r²SCAN+U gives the (001) surface of orthorhombic LaTiO3 [Pnma] an adsorption energy of CO on a metal or metalloid ion of -1.26 eV.
r²SCAN+U gives the V$_2$HfO$_6$(110) surface [No. 60] (on: cation) an adsorption energy of CO on a metal or metalloid ion of -0.71 eV, an adsorption energy of H2O on a metal or metalloid ion of -1.31 eV and an adsorption energy of CO on a metal or metalloid ion less that of H2O of 0.60 eV.
r²SCAN+U predicts that the (31-1) surface plane of monoclinic ErO9V3 [#15] has an adsorption energy of CO on a metal or metalloid ion of -1.50 eV.
DFT-r2SCAN predicts that the (11-20) surface plane of rhombohedral Mg2MnO6W [#146] has an adsorption energy of CO on a metal or metalloid ion of -0.46 eV.
r²SCAN+U with 1 eV on Fe predicts that the Ti$_2$FeO$_5$(110) surface [No. 63] (on: cation, u: Fe 1) has an adsorption energy of CO on a metal or metalloid ion of -0.43 eV.
DFT-r2SCAN predicts that the SnTiO$_4$(010) surface [No. 65] has an adsorption energy of CO on a metal or metalloid ion of -0.41 eV.
DFT-r2SCAN predicts that the VCr$_2$Li$_3$O$_6$(11$\bar{2}$) surface [No. 12] (on: cation) has an adsorption energy of CO on a metal or metalloid ion of -0.87 eV, an adsorption energy of H2O on a metal or metalloid ion of -0.82 eV and an adsorption energy of CO on a metal or metalloid ion less that of H2O of -0.05 eV.